Calculated properties

Task: estimate the HSE06 hybrid DFT result for the (100) surface of YTiNbIr2 (I-4m2) (8.6 Å film).
Answer: work function 3.99 eV

Task: estimate the BEEF-vdW result for a substitutional Cd impurity at the Ga site in CrPt6Ga (P4/mmm, no. 123) (1 in 4) (remark: doubtful: it includes the strain energy of another functional's geometry).
Answer: substitution energy 0.82 eV